First-principles data

We ran r2SCAN+rVV10 on orthorhombic In4IBr3 (space group Cmmm) and found that its E_f is -0.61 eV per atom.

When tetragonal Mg2Co2In (space group P4/mbm) is calculated with r2SCAN, the E_f is 0.08 eV per atom.

We ran r2SCAN on RbPbRhF6 (space group Imma) and found that its E_f is -2.36 eV per atom.

Experimentally, AlF3 (R-3c) has a formation enthalpy of -1504 kJ/mol (298 K). We ran r2SCAN on AlF3 (space group Cmmm) and found that its E_f is -3.82 eV per atom.

When cubic NbVCrFe (space group F-43m) is calculated with r2SCAN, the E_f is 0.06 eV per atom.

When monoclinic PtAuZn4 (space group C2/m) is calculated with r2SCAN, the E_f is -0.29 eV per atom.

We ran r2SCAN on tetragonal Sr2PdIn2Sn4 (space group I4/mmm) and found that its E_f is -0.46 eV per atom.

We ran r2SCAN on tetragonal Rb10Au4O3 (space group I4/mmm) and found that its E_f is -0.70 eV per atom.